Computed values

When a tantalum dopant on a niobium site in Nb₄NiAs [#124] (on 1 of 16 sublattice sites) is calculated with HSE06 hybrid DFT, the substitutional energy is -0.01 eV.
We ran DFT (PBEsol) on Co2MoSi3 [R3m] (remark: doubtful: the gap is so narrow that the bands may be inverted) and found that its electron effective mass m* is 1.41 mₑ.
When Hg₄Mg₆S₂TeSe₇ [#6] is calculated with r2SCAN meta-GGA, the mean Se–neighbor distance (4 nearest neighbors) is 2.604 Å and the mean Te–neighbor distance (4 nearest neighbors) is 2.779 Å.
When TaAu₂Cu [#99] is calculated with r²SCAN+SOC, the density of states N(E) averaged over approximately EF ± 0.2 eV is 0.587 states/eV per atom and the average band velocity magnitude at EF is 4.853 10⁵ m/s.